Simulation summary

DFT (r2SCAN) gives Cu5Au2Al2 (C2/m, no. 12) an ε2^inter(3 eV) of 7.2 and an ε2^inter(5 eV) of 5.6.